DFT results

crystal	case	theory	remark	result
SiH$_{2}$OH* fragmentation step giving SiH$_{2}$* + OH* on an Ru(0001) slab	-	harmonic transition-state theory on RPBE//rev-vdW-DF2	a bond is so stretched that an adsorbate may be little more than its pieces; the barrier may be far too high, as the path may not begin at the reactant's lowest pose	log₁₀ of the forward rate constant k$_{f}$ (s⁻¹) at 200 °C -2.4; log₁₀ of the forward rate constant k$_{f}$ (s⁻¹) at 300 °C 0.1; log₁₀ of the forward rate constant k$_{f}$ (s⁻¹) at 400 °C 1.8
loss of one H atom from adsorbed CH$_{2}$CHCH to the surface, forming CHCHCH* and H*, on Si-terminated MoSi$_{2}$(112) in the tetragonal phase	-	harmonic transition-state theory on RPBE//rev-vdW-DF2	-	log₁₀ of the forward rate constant k$_{f}$ (s⁻¹) at 200 °C -0.7; log₁₀ of the forward rate constant k$_{f}$ (s⁻¹) at 300 °C 1.7; log₁₀ of the forward rate constant k$_{f}$ (s⁻¹) at 400 °C 3.5; log10 k$_{b}$ (s⁻¹ per site, unit coverages) at 300 °C 2.7
CH$_{3}$CH$_{2}$CH$_{3}$(a) → CH$_{3}$CHCH$_{3}$(a) + H(a) step on the C49-TiSi$_{2}$(021) slab terminated by Si (bulk cell with a < c < b)	-	harmonic transition-state theory on rev-vdW-DF2	this method missed its lab check on barriers	log₁₀ of the forward rate constant k$_{f}$ (s⁻¹) at 200 °C -1.4; log₁₀ of the forward rate constant k$_{f}$ (s⁻¹) at 300 °C 1.0; log₁₀ of the forward rate constant k$_{f}$ (s⁻¹) at 400 °C 2.7; log10 k$_{b}$ (s⁻¹ per site, unit coverages) at 300 °C -1.3; log10 of the reactive sticking coefficient at 300 °C -11.7
reaction Ir(acac)* → Ir* + acac* on Si-terminated IrSi(011) (axes b < a < c)	acac: acetylacetonate	harmonic transition-state theory on rev-vdW-DF2	this method missed its lab check on barriers; the barrier may be too low, as DFT didn't follow the whole path	log₁₀ of the forward rate constant k$_{f}$ (s⁻¹) at 200 °C 3.9; log₁₀ of the forward rate constant k$_{f}$ (s⁻¹) at 300 °C 5.4; log₁₀ of the forward rate constant k$_{f}$ (s⁻¹) at 400 °C 6.5; log10 k$_{b}$ (s⁻¹ per site, unit coverages) at 300 °C 8.3
elementary step CH$_{2}$C(O)CHC(CH$_{2}$)O* → CH$_{2}$CCHC(CH$_{2}$)O* + O* on the Si-terminated (011) surface of PtSi (axes b < a < c)	-	harmonic transition-state theory on r2SCAN+rVV10//rev-vdW-DF2	the same calculation in rev-vdW-DF2 missed its lab check on barriers; the barrier may be too low, as DFT didn't follow the whole path	log₁₀ of the forward rate constant k$_{f}$ (s⁻¹) at 200 °C -2.8; log₁₀ of the forward rate constant k$_{f}$ (s⁻¹) at 300 °C 0.3; log₁₀ of the forward rate constant k$_{f}$ (s⁻¹) at 400 °C 2.5
the reaction SiH3OC(CH3)(CHC(CH3)(O))* → acac* + SiH3* on Mo(110)	acac: acetylacetonate	harmonic transition-state theory on r2SCAN+rVV10//rev-vdW-DF2	the same calculation in rev-vdW-DF2 missed its lab check on barriers; a lower, chelated state may have been missed; it probably has a faster way to split	log₁₀ of the forward rate constant k$_{f}$ (s⁻¹) at 200 °C 10.7; log₁₀ of the forward rate constant k$_{f}$ (s⁻¹) at 300 °C 11.1; log₁₀ of the forward rate constant k$_{f}$ (s⁻¹) at 400 °C 11.4
dissociation of adsorbed CHCHCHCHC into adsorbed CCHCHCHC and an adsorbed H atom on Al-terminated γ-TiAl(110)	-	harmonic transition-state theory on RPBE//rev-vdW-DF2	-	log₁₀ of the forward rate constant k$_{f}$ (s⁻¹) at 200 °C 10.1; log₁₀ of the forward rate constant k$_{f}$ (s⁻¹) at 300 °C 10.7; log₁₀ of the forward rate constant k$_{f}$ (s⁻¹) at 400 °C 11.0; log10 k$_{b}$ (s⁻¹ per site, unit coverages) at 300 °C 6.0
the reaction CH3CCC(CH3)O* → CH3C(O)CCCH2* + H* on Ru/Si-terminated CsCl-type RuSi(110)	-	harmonic transition-state theory on optB88-vdW//rev-vdW-DF2	the same calculation in rev-vdW-DF2 missed its lab check on barriers	log₁₀ of the forward rate constant k$_{f}$ (s⁻¹) at 200 °C 4.2; log₁₀ of the forward rate constant k$_{f}$ (s⁻¹) at 300 °C 5.7; log₁₀ of the forward rate constant k$_{f}$ (s⁻¹) at 400 °C 6.8; log10 k$_{b}$ (s⁻¹ per site, unit coverages) at 300 °C 9.1; log10 of the reactive sticking coefficient at 300 °C 0.0
CH$_{3}$C(N)CH$_{2}$O* + O* → CH$_{3}$C(N)CHO* + OH* on Cu(111)	-	harmonic transition-state theory on rev-vdW-DF2	this method missed its lab check on barriers	log10(k$_{f}$/s⁻¹) at 200 °C, per site at unit coverages 6.1; log10(k$_{f}$/s⁻¹) at 300 °C, per site at unit coverages 7.2; log10(k$_{f}$/s⁻¹) at 400 °C, per site at unit coverages 8.0; log10 k$_{b}$ (s⁻¹ per site, unit coverages) at 300 °C 3.1
surface reaction between RhCl(CO)$_{2}$* and BH$_{2}$* giving Rh(CO)$_{2}$* and BH$_{2}$Cl* on rhodium (211)	-	harmonic transition-state theory on rev-vdW-DF2	this method missed its lab check on barriers	log10(k$_{f}$/s⁻¹) at 200 °C, per site at unit coverages 2.4; log10(k$_{f}$/s⁻¹) at 300 °C, per site at unit coverages 4.2; log10(k$_{f}$/s⁻¹) at 400 °C, per site at unit coverages 5.5; log10 k$_{b}$ (s⁻¹ per site, unit coverages) at 300 °C 7.1
*C$_{2}$H$_{4}$ → *CH$_{2}$CH + *H over Co(0001)	-	harmonic transition-state theory on RPBE//rev-vdW-DF2	-	log₁₀ of the forward rate constant k$_{f}$ (s⁻¹) at 200 °C 7.0; log₁₀ of the forward rate constant k$_{f}$ (s⁻¹) at 300 °C 8.0; log₁₀ of the forward rate constant k$_{f}$ (s⁻¹) at 400 °C 8.8; log10 k$_{b}$ (s⁻¹ per site, unit coverages) at 300 °C 8.5; log10 of the reactive sticking coefficient at 300 °C -6.3
reaction Al(N(CH3)2)Cl2* → AlCl2* + N(CH3)2* on Al-terminated θ-CuAl2(001)	-	harmonic transition-state theory on RPBE//rev-vdW-DF2	-	log₁₀ of the forward rate constant k$_{f}$ (s⁻¹) at 200 °C 4.3; log₁₀ of the forward rate constant k$_{f}$ (s⁻¹) at 300 °C 6.0; log₁₀ of the forward rate constant k$_{f}$ (s⁻¹) at 400 °C 7.1; log10 k$_{b}$ (s⁻¹ per site, unit coverages) at 300 °C 8.2; log10 of the reactive sticking coefficient at 300 °C -2.5
elementary step SiBrI* + * → SiBr* + I* on NbSi$_{2}$(10$\bar{1}$2) with Si termination	-	harmonic transition-state theory on rev-vdW-DF2	this method missed its lab check on barriers; the saddle has no imaginary mode on a rigid slab; the surface itself rearranges	log₁₀ of the forward rate constant k$_{f}$ (s⁻¹) at 200 °C 12.8; log₁₀ of the forward rate constant k$_{f}$ (s⁻¹) at 300 °C 12.7; log₁₀ of the forward rate constant k$_{f}$ (s⁻¹) at 400 °C 12.6; log10 k$_{b}$ (s⁻¹ per site, unit coverages) at 300 °C 4.2
the reaction Si3H8* + I* → SiH3SiH2SiH2* + HI* on Sc/Si-terminated ScSi(010) (axes c < a < b)	-	harmonic transition-state theory on rev-vdW-DF2	this method missed its lab check on barriers; the program warned about an electronic state; only an estimate, as no saddle converged	log10(k$_{f}$/s⁻¹) at 200 °C, per site at unit coverages -13.4; log10(k$_{f}$/s⁻¹) at 300 °C, per site at unit coverages -8.6; log10(k$_{f}$/s⁻¹) at 400 °C, per site at unit coverages -5.3; log10 k$_{b}$ (s⁻¹ per site, unit coverages) at 300 °C 8.9
reaction Al(acac)* → Al* + acac* on Al/Rh-terminated RhAl(110)	acac: acetylacetonate	harmonic transition-state theory on optB88-vdW//rev-vdW-DF2	the same calculation in rev-vdW-DF2 missed its lab check on barriers; the saddle has no imaginary mode on a rigid slab; the barrier may be too low, as DFT didn't follow the whole path; DFT didn't follow the whole path	log₁₀ of the forward rate constant k$_{f}$ (s⁻¹) at 200 °C -12.2; log₁₀ of the forward rate constant k$_{f}$ (s⁻¹) at 300 °C -8.1; log₁₀ of the forward rate constant k$_{f}$ (s⁻¹) at 400 °C -5.2; log10 k$_{b}$ (s⁻¹ per site, unit coverages) at 300 °C 6.7
splitting of C$_{2}$H$_{5}$* into CH$_{3}$* + CH$_{2}$* on the mixed aluminum/iridium-terminated IrAl(110) surface	-	harmonic transition-state theory on optB88-vdW//rev-vdW-DF2	the same calculation in rev-vdW-DF2 missed its lab check on barriers	log₁₀ of the forward rate constant k$_{f}$ (s⁻¹) at 200 °C -4.6; log₁₀ of the forward rate constant k$_{f}$ (s⁻¹) at 300 °C -1.6; log₁₀ of the forward rate constant k$_{f}$ (s⁻¹) at 400 °C 0.5; log10 k$_{b}$ (s⁻¹ per site, unit coverages) at 300 °C 1.3
dissociation of Al(CH$_{3}$CH(CH$_{2}$)CH$_{3}$)Br$_{2}$* into AlBr$_{2}$* and CH$_{3}$CH(CH$_{2}$)CH$_{3}$* on Al-terminated Al$_{3}$Ta(110)	-	harmonic transition-state theory on optB88-vdW//rev-vdW-DF2	the same calculation in rev-vdW-DF2 missed its lab check on barriers	log₁₀ of the forward rate constant k$_{f}$ (s⁻¹) at 200 °C 6.6; log₁₀ of the forward rate constant k$_{f}$ (s⁻¹) at 300 °C 7.7; log₁₀ of the forward rate constant k$_{f}$ (s⁻¹) at 400 °C 8.4; log10 k$_{b}$ (s⁻¹ per site, unit coverages) at 300 °C 11.8; log10 of the reactive sticking coefficient at 300 °C 0.0
reaction AlF* + H* → Al* + HF* on Al/Co-terminated CoAl(110)	-	harmonic transition-state theory on RPBE//rev-vdW-DF2	-	log10(k$_{f}$/s⁻¹) at 200 °C, per site at unit coverages -15.3; log10(k$_{f}$/s⁻¹) at 300 °C, per site at unit coverages -10.2; log10(k$_{f}$/s⁻¹) at 400 °C, per site at unit coverages -6.7; log10 k$_{b}$ (s⁻¹ per site, unit coverages) at 300 °C 12.5
CH(a) → C(a) + H(a) over the Al/Sc-terminated Al$_{3}$Sc(111) facet	-	harmonic transition-state theory on rev-vdW-DF2	this method missed its lab check on barriers	log₁₀ of the forward rate constant k$_{f}$ (s⁻¹) at 200 °C -0.8; log₁₀ of the forward rate constant k$_{f}$ (s⁻¹) at 300 °C 1.7; log₁₀ of the forward rate constant k$_{f}$ (s⁻¹) at 400 °C 3.4
cyclo[CH(SiCl$_{3}$)CHCHCHCH]* → cyclo[CH(SiCl$_{2}$)CHCHCHCH]* + Cl* on Co/Si-terminated CoSi$_{2}$(110)	-	harmonic transition-state theory on rev-vdW-DF2	this method missed its lab check on barriers	log₁₀ of the forward rate constant k$_{f}$ (s⁻¹) at 200 °C 3.5; log₁₀ of the forward rate constant k$_{f}$ (s⁻¹) at 300 °C 5.0; log₁₀ of the forward rate constant k$_{f}$ (s⁻¹) at 400 °C 6.0; log10 k$_{b}$ (s⁻¹ per site, unit coverages) at 300 °C -2.1; log10 of the reactive sticking coefficient at 300 °C -1.4
reaction Al(CH3CH(CH3)O)(N(CH3)2)* → Al(CH3CH(CH3)O)* + N(CH3)2* on Al-terminated Al3Ti(110)	-	harmonic transition-state theory on RPBE//rev-vdW-DF2	-	log₁₀ of the forward rate constant k$_{f}$ (s⁻¹) at 200 °C 4.5; log₁₀ of the forward rate constant k$_{f}$ (s⁻¹) at 300 °C 6.2; log₁₀ of the forward rate constant k$_{f}$ (s⁻¹) at 400 °C 7.4; log10 k$_{b}$ (s⁻¹ per site, unit coverages) at 300 °C 8.7
H-elimination step cyclo[CCCH$_{2}$CHCCHCH$_{2}$CH]* → cyclo[CCCH$_{2}$CHCCCH$_{2}$CH]* + H* on an Ir(111) slab	-	harmonic transition-state theory on optB88-vdW//rev-vdW-DF2	the same calculation in rev-vdW-DF2 missed its lab check on barriers	log₁₀ of the forward rate constant k$_{f}$ (s⁻¹) at 200 °C 6.7; log₁₀ of the forward rate constant k$_{f}$ (s⁻¹) at 300 °C 7.9; log₁₀ of the forward rate constant k$_{f}$ (s⁻¹) at 400 °C 8.7; log10 k$_{b}$ (s⁻¹ per site, unit coverages) at 300 °C 6.3
surface reaction SiHI$_{3}$* → SiI$_{3}$* + H* on the Ni-terminated δ-Ni$_{2}$Si(100) surface (axes b < a < c)	-	harmonic transition-state theory on rev-vdW-DF2	this method missed its lab check on barriers; it probably has a faster way to split	log₁₀ of the forward rate constant k$_{f}$ (s⁻¹) at 200 °C 13.0; log₁₀ of the forward rate constant k$_{f}$ (s⁻¹) at 300 °C 13.0; log₁₀ of the forward rate constant k$_{f}$ (s⁻¹) at 400 °C 13.0; log10 k$_{b}$ (s⁻¹ per site, unit coverages) at 300 °C 7.3; log10 of the reactive sticking coefficient at 300 °C 0.0
the reaction SiCl3N(CH3)2* → SiCl2N(CH3)2* + Cl* on Si-terminated Mo3Si(110)	-	harmonic transition-state theory on RPBE//rev-vdW-DF2	an adsorbed state has a lower form, perhaps behind a barrier; the reactant is unbound in this method, so this means little	log₁₀ of the forward rate constant k$_{f}$ (s⁻¹) at 200 °C 4.0; log₁₀ of the forward rate constant k$_{f}$ (s⁻¹) at 300 °C 5.3; log₁₀ of the forward rate constant k$_{f}$ (s⁻¹) at 400 °C 6.1